Simulation summary

Crystal	Symmetry	Functional	Remark	Result
ZrGa2Ge	P4/mmm	PET-MAD-S 1.6 (machine-learned potential)	doubtful: it relaxed to a cell whose proportions differ from the given one's by over 8%	atomic volume 17.5 A^3/atom
K2PdSe2	Cmc21	SevenNet-0 (machine-learned potential)	without LO-TO splitting	highest phonon wavenumber at q = 0 (without LO–TO splitting) 191 cm⁻¹
La2NiPtZn	Cm	HSEsol	-	theoretical VBM–CBM gap 0.00 eV
Hg2S4SeZn3	Imm2	rev-vdW-DF2	-	theoretical VBM–CBM gap 0.35 eV
ZrP2O6F2	P-3m1	LDA	-	electron band mass 0.96 mₑ
MgZn2Se3	P3m1	rSCAN	-	theoretical minimum direct band gap 2.095 eV
CsIO6Sr2	R3	PBEsol	doubtful	electron band mass 0.64 mₑ
CoCu3	R-3m	LDA	-	net magnetic moment μ 0.33 μB/atom